## the aqueous conversion of [VO2(H2PO4)(OH)]⁻ (tetrahedral, singlet, ligand bound by 1 phosphoryl O, protonated at phosphoryl O ×2) to [VO2(HPO4)(H2O)]⁻ (trigonal bipyramidal, singlet, ligand bound by 2 phosphoryl O, protonated at phosphoryl O), balanced by liquid water; ligand, in any protonation state: phosphate
r2SCAN-D4/SMD//B3LYP-D4 with no outer waters results
remark: not checked against measurements
standard Gibbs energy change at 25 °C: 12.3 kJ/mol

## aqueous conversion of [Fe(CN)4(H2O)2]²⁻ (octahedral, singlet, ligand bound by 4 C) to [Fe(CN)4]²⁻ (tetrahedral, quintet, ligand bound by 4 C), balanced by liquid water; ligand, in any protonation state: cyanide
LC-ωPBE-D3(BJ)/SMD//B3LYP-D4 with no outer waters results
remark: not checked against measurements; a species may have a lower form
standard Gibbs energy change at 25 °C: -6.7 kJ/mol

## aqueous conversion of [Co(C5H7O2)(H2O)4]²⁺ (octahedral, quintet, ligand bound by 2 carbonyl O) to [Co(C5H7O2)(H2O)4]²⁺ (octahedral, singlet, ligand bound by 2 carbonyl O), ligand, in any protonation state: acetylacetonate
ωB97M-V/SMD//B3LYP-D4 with no outer waters results
remark: not checked against measurements; a ligand is largely a radical, so the oxidation state is only formal
standard Gibbs energy change at 25 °C: 27.2 kJ/mol

## aqueous conversion of [Y(H2PO4)(H2O)7]²⁺ (square antiprismatic, singlet, ligand bound by 1 phosphoryl O, protonated at phosphoryl O ×2) to [Y(H2PO4)(H2O)6]²⁺ (capped trigonal prismatic, singlet, ligand bound by 1 phosphoryl O, protonated at phosphoryl O ×2), balanced by liquid water; ligand, in any protonation state: phosphate
PBE0-D3(BJ)/SMD//B3LYP-D4 with no outer waters results
remark: not checked against measurements
standard Gibbs energy change at 25 °C: -2.5 kJ/mol

## aqueous conversion of [Ce(SO4)2(OH)(H2O)5]²⁻ (dodecahedral, doublet, ligand bound by 2 sulfuryl O) to [Ce(SO4)2(OH)(H2O)4]²⁻ (dodecahedral, doublet, ligand bound by 3 sulfuryl O), balanced by liquid water; ligand, in any protonation state: sulfate
ωB97M-V/SMD//B3LYP-D4 with no outer waters results
remark: not checked against measurements
standard Gibbs energy change at 25 °C: -15.5 kJ/mol

## the aqueous conversion of [Co(C2H7NO)(OH)(H2O)3]⁺ (octahedral, quartet, ligand bound by 1 alcohol OH and 1 amine N, protonated at coordinated alcohol O) to [Co(C2H7NO)(OH)(H2O)2]⁺ (trigonal bipyramidal, quartet, ligand bound by 1 alcohol OH and 1 amine N, protonated at coordinated alcohol O), balanced by liquid water; ligand, in any protonation state: ethanolamine
PBE0-D3(BJ)/SMD//B3LYP-D4 with no outer waters results
remark: not checked against measurements
standard Gibbs energy change at 25 °C: -4.5 kJ/mol

## aqueous conversion of [MoO(OH)5]²⁻ (distorted octahedral, doublet) to [MoO2(OH)3]²⁻ (trigonal bipyramidal, doublet), liquid water as the balancing species
PBE0-D3(BJ)/SMD//B3LYP-D4 with no outer waters results
remark: not checked against measurements
standard Gibbs energy change at 25 °C: -18.6 kJ/mol

## aqueous conversion of [MoOF2(OH)3]²⁻ (octahedral, doublet) to [MoO2F2(OH)]²⁻ (trigonal bipyramidal, doublet), liquid water as the balancing species
ωB97M-V/SMD//B3LYP-D4 with no outer waters results
remark: not checked against measurements
standard Gibbs energy change at 25 °C: 5.4 kJ/mol

## the aqueous conversion of [Zn(SO4)(OH)(H2O)4]⁻ (octahedral, singlet, ligand bound by 1 sulfuryl O) to [Zn(SO4)(OH)(H2O)3]⁻ (trigonal bipyramidal, singlet, ligand bound by 1 sulfuryl O), balanced by liquid water; ligand, in any protonation state: sulfate
ωB97M-V/SMD//B3LYP-D4 with no outer waters results
remark: not checked against measurements
standard Gibbs energy change at 25 °C: -9.9 kJ/mol

## the aqueous conversion of [In(NO3)2(H2O)4]⁺ (octahedral, singlet, ligand bound by 2 O) to [In(NO3)2(H2O)3]⁺ (pentagonal bipyramidal, singlet, ligand bound by 4 O), balanced by liquid water; ligand, in any protonation state: nitrate
r2SCAN-D4/SMD//B3LYP-D4 with no outer waters results
remark: not checked against measurements
standard Gibbs energy change at 25 °C: -6.9 kJ/mol

## aqueous conversion of [Ni(C2H8N2)2(H2O)2]²⁺ (octahedral, triplet, ligand bound by 4 amine N) to [Ni(C2H8N2)2]²⁺ (square planar, singlet, ligand bound by 4 amine N), balanced by liquid water; ligand, in any protonation state: ethylenediamine
LC-ωPBE-D3(BJ)/SMD//B3LYP-D4 with no outer waters results
remark: not checked against measurements
standard Gibbs energy change at 25 °C: 5.0 kJ/mol

## aqueous conversion of [Cu(OH)3(H2O)] (square planar, singlet) to [CuO(OH)(H2O)3] (square pyramidal, triplet), liquid water as the balancing species
ωB97M-V/SMD//B3LYP-D4 with no outer waters results
remark: not checked against measurements
standard Gibbs energy change at 25 °C: 24.8 kJ/mol

## aqueous conversion of [Al(C3H2O4)(OH)(H2O)3] (octahedral, singlet, ligand bound by 2 carboxyl O) to [Al(C3H2O4)(OH)(H2O)2] (trigonal bipyramidal, singlet, ligand bound by 2 carboxyl O), balanced by liquid water; ligand, in any protonation state: malonate
LC-ωPBE-D3(BJ)/SMD//B3LYP-D4 with no outer waters results
remark: not checked against measurements
standard Gibbs energy change at 25 °C: 4.8 kJ/mol

## aqueous conversion of [Cd(C6H5O7)(H2O)5]⁻ (capped trigonal prismatic, singlet, ligand bound by 1 alcohol OH and 1 carboxyl O, protonated at coordinated alcohol O) to [Cd(C6H5O7)(H2O)4]⁻ (capped octahedral, singlet, ligand bound by 1 alcohol OH and 2 carboxyl O, protonated at coordinated alcohol O), balanced by liquid water; ligand, in any protonation state: citrate
PBE0-D3(BJ)/SMD//B3LYP-D4 with no outer waters results
remark: not checked against measurements
standard Gibbs energy change at 25 °C: -1.1 kJ/mol

## aqueous conversion of [Ti(C6H8N3O2)(OH)3] (distorted octahedral, singlet, ligand bound by 1 amine N, 1 carboxyl O and 1 ring N, protonated at ring N) to [Ti(C6H8N3O2)(OH)3(H2O)] (octahedral, singlet, ligand bound by 1 amine N and 1 carboxyl O, protonated at ring N), balanced by liquid water; ligand, in any protonation state: L-histidinate
LC-ωPBE-D3(BJ)/SMD//B3LYP-D4 with no outer waters results
remark: not checked against measurements
standard Gibbs energy change at 25 °C: 28.5 kJ/mol

## the aqueous conversion of [Ti(NH2O)(OH)3(H2O)] (roughly octahedral, singlet, ligand bound by 1 O on N and 1 amine N) to [Ti(NH2O)(OH)3(H2O)2] (pentagonal bipyramidal, singlet, ligand bound by 1 O on N and 1 amine N), balanced by liquid water; ligand, in any protonation state: hydroxylamine
PBE0-D3(BJ)/SMD//B3LYP-D4 with no outer waters results
remark: not checked against measurements
standard Gibbs energy change at 25 °C: 23.8 kJ/mol

## aqueous conversion of [Sc(NH3)(OH)(H2O)4]²⁺ (octahedral, singlet) to [Sc(NH3)(OH)(H2O)5]²⁺ (pentagonal bipyramidal, singlet), liquid water as the balancing species
PBE0-D3(BJ)/SMD//B3LYP-D4 with no outer waters results
remark: not checked against measurements
standard Gibbs energy change at 25 °C: 17.1 kJ/mol

## aqueous conversion of [Sn(CH3N5)(OH)(H2O)2]⁺ (distorted seesaw, singlet, ligand bound by 1 ring N, protonated at ring N) to [Sn(CH2N5)(H2O)4]⁺ (square pyramidal, singlet, ligand bound by 1 ring N), balanced by liquid water; ligand, in any protonation state: 5-aminotetrazolate
PBE0-D3(BJ)/SMD//B3LYP-D4 with no outer waters results
remark: not checked against measurements
standard Gibbs energy change at 25 °C: 32.5 kJ/mol

## aqueous conversion of [TaO(OH)4(H2O)]⁻ (distorted octahedral, singlet) to [TaO(OH)4]⁻ (trigonal bipyramidal, singlet), liquid water as the balancing species
ωB97M-V/SMD//B3LYP-D4 with no outer waters results
remark: not checked against measurements
standard Gibbs energy change at 25 °C: -0.4 kJ/mol

## the aqueous conversion of [Fe(NH3)5(H2O)]²⁺ (octahedral, quintet) to [Fe(NH3)5]²⁺ (trigonal bipyramidal, quintet), balanced by liquid water
r2SCAN-D4/SMD//B3LYP-D4 with no outer waters results
remark: not checked against measurements
standard Gibbs energy change at 25 °C: 6.1 kJ/mol

## the aqueous conversion of [ZrCl3(H2O)4]⁺ (pentagonal bipyramidal, singlet) to [ZrCl3(H2O)5]⁺ (square antiprismatic, singlet), balanced by liquid water
ωB97M-V/SMD//B3LYP-D4 with 12 explicit outer waters and a learned potential's vibrations results
remark: not checked against measurements; unsure by about 10 kJ/mol
standard Gibbs energy change at 25 °C: 16.0 kJ/mol

## the aqueous conversion of [Cu(CHO2)(H2O)5]⁺ (octahedral, doublet, ligand bound by 1 carboxyl O) to [Cu(CHO2)(H2O)4]⁺ (square pyramidal, doublet, ligand bound by 1 carboxyl O), balanced by liquid water; ligand, in any protonation state: formate
LC-ωPBE-D3(BJ)/SMD//B3LYP-D4 with no outer waters results
remark: not checked against measurements
standard Gibbs energy change at 25 °C: -6.0 kJ/mol

## aqueous conversion of [RuO3(OH)2]²⁻ (trigonal bipyramidal, triplet) to [RuO3(OH)2]²⁻ (trigonal bipyramidal, singlet)
PBE0-D3(BJ)/SMD//B3LYP-D4 with no outer waters results
remark: not checked against measurements
standard Gibbs energy change at 25 °C: 65.5 kJ/mol

## aqueous conversion of [Bi(C2H3N3)(OH)(H2O)6]²⁺ (dodecahedral, singlet, ligand bound by 1 ring N, protonated at ring N) to [Bi(C2H3N3)(OH)(H2O)4]²⁺ (pentagonal pyramidal, singlet, ligand bound by 1 ring N, protonated at ring N), balanced by liquid water; ligand, in any protonation state: 1,2,4-triazole
ωB97M-V/SMD//B3LYP-D4 with 12 explicit outer waters and a learned potential's vibrations results
remark: not checked against measurements; unsure by about 10 kJ/mol
standard Gibbs energy change at 25 °C: 3.0 kJ/mol